Task: estimate the HSE06-D3(BJ)//r²SCAN+rVV10 result for the reaction O-H* + Hf(MeCp)2Me2 → O-Hf(MeCp)Me2* + MeCpH (Hf(MeCp)2Me2 = dimethylbis(methylcyclopentadienyl)hafnium) at a full inhibitor layer of bis(dimethylamino)dimethylsilane (bound by SiMe2(NMe2)2 + H* → SiC4H12N* + C2H7N; 1.7 per nm²), less one molecule per cell, on amorphous HfO₂ surface bearing 6.7 OH groups per nm² (1.19 nm² supercell) (remark: not checked against measurements; an unconfirmed saddle; one patch of a glass that a learned potential made).
Answer: apparent barrier (transition state vs. separated reactants) 0.95 eV, reaction barrier from the adsorbed state 2.56 eV and change in transition-state energy on inhibition, inhibited minus uninhibited, most favourable site on each surface 1.12 eV

Task: estimate the RPBE result for an individual Ru adatom on a one-atom-thick Ni overlayer lattice-matched to its Ru(0001) substrate (remark: the same calculation in r2SCAN+rVV10 missed its lab check on metal adatoms; the adatom is metastable, as it's lower once it enters or rearranges the surface; it's partly embedded in the top layer; the added element's arrangement is assumed).
Answer: E_ads (vs. isolated atom, negative = bound) -4.136 eV